{"compound": "Ru₄LaCaGe₄", "space_group": "P4/mmm", "method": "HSE03", "average DOS within approximately ±0.2 eV of the Fermi level [states/eV per atom]": 0.378}
{"compound": "Pb₃GaPd₂", "space_group": "Fmm2", "method": "r2SCAN meta-GGA", "remark": "without LO-TO splitting", "highest optical phonon frequency at Γ [cm⁻¹]": 157}
{"compound": "CoIrScGe", "space_group": "F4̄3m", "system": "under 15 GPa pressure", "method": "r2SCAN meta-GGA", "length of lattice vector a [Å]": 5.989, "density [g/cc]": 11.40, "avg. NN distance r_NN [Å]": 2.593}
{"compound": "NpCs₂I₆", "space_group": "Fm3̄m", "method": "MACE-MPA-0+D3(BJ) (machine-learned potential)", "remark": "without LO-TO splitting", "highest optical phonon frequency at Γ [cm⁻¹]": 151}